DFT results

We ran r2SCAN meta-GGA on CeCo4Ga (P-6m2) and found that its self-consistent anisotropy field in r2SCAN is -4.7 T, its self-consistent magnetic hardness κ in r2SCAN is 0.00, its self-consistent bound on the energy product in r2SCAN is 0 kJ/m³ and its magnetisation μ0M in r2SCAN is 0.61 T.
We ran r2SCAN meta-GGA on MnSc2VO6 (R3) and found that its energy above competing phases is 51 meV/atom and its cohesive energy is 6.38 eV/atom.
We ran HSE06 hybrid DFT on LaScTeO6 (P312) and found that its formation energy is -2.6 eV per atom.
When ZrGeSi (Cmcm) is calculated with r2SCAN meta-GGA, the net magnetic moment is 0.0 μB per atom.
When ScCr2Te4 (C2/m) is calculated with DFT (PBE), the largest atomic moment is 3.25 μB, the magnetisation is 0.44 T, the size of the spin polarisation at Fermi level is 75 % and the lead of parallel spins over the best other order is 35 meV per magnetic atom.
We ran r2SCAN meta-GGA on U3PN4 (R-3m) and found that its formation energy is -1.6 eV per atom.
When ordered VSe0.25S1.75 (P63mc) is calculated with r2SCAN+rVV10, the largest atomic moment is 0.95 μB, the magnetisation is 0.00 T and the lead of parallel spins over the best other order is -1 meV per magnetic atom.
We ran PBE+U linear response, Monte Carlo on FeAuF6 (Fm-3m) (transition: Curie) and found that its Curie temperature by linear response is 693 K.